First-principles data

PBEsol+DMFT run on orthorhombic CaTi2O4 (space group #63), Sr substituting for Ca (Sr_{Ca}), on 1 of 6 sublattice sites finished: max. long-lived d moment (PM state) = 0.230 Bohr magnetons, max. d-shell μ_inst = 1.341 Bohr magnetons
HSE06 run on Hf2CSe (space group P63/mmc), neutral Se-on-C antisite, 32-atom cell finished: average DOS within approximately ±0.4 eV of the Fermi level = 0.242 states/eV per atom
r2SCAN run on orthorhombic Ga4NP2As (space group #25), neutral vacancy on the As sublattice (V_{As}), 32-atom host supercell finished: average outward relaxation of the first-neighbor shell around the defect = -0.159 angstrom, displacement d_max of the most displaced host atom = 0.451 angstrom
GFN1-xTB (tight binding) run on Si4CGe3 (space group Pmm2), Pb substituting for Si (site 8 of 8), 6.25% Pb finished: average DOS within approximately ±0.4 eV of the Fermi level = 0.146 states/eV per atom
PBEsol run on hexagonal UAu2 (space group #191), Ga substituting for Au (Ga_{Au}), on 1 of 24 sublattice sites (remark: not the ground state) finished: length of lattice vector a = 4.777 angstrom, unit-cell edge length c = 2.930 angstrom, average bond length at the dopant site (11 nearest neighbors) = 2.975 angstrom, ΔV/V (per-atom volumes) = -0.182 %
r2SCAN run on Sc3SiC (space group Pm-3m), Ni substituting for Si, 1 in 7 finished: average DOS within approximately ±0.4 eV of the Fermi level = 0.371 states/eV per atom
PBEsol run on orthorhombic SnSi7Ge8 (space group #38), neutral Sn on the Si site (Sn_{Si}) (site 3 of 4), 48-atom host supercell (remark: doubtful: it relaxed to a cell whose proportions differ from the given one's by over 8%) finished: calculated largest spacing between adjacent energy levels near the Fermi level = 0.380 eV, calculated energy gap between occupied and unoccupied states = 0.380 eV
rMS-RPBEl run on Y4SnPTe2 (space group P2/m) finished: average DOS within approximately ±0.4 eV of the Fermi level = 0.303 states/eV per atom